{"compound": "tetragonal U₂N₂Te", "space_group": "#139", "system": "(101) slab, 11.0 Å slab", "method": "BLYP", "work function [eV]": 2.03}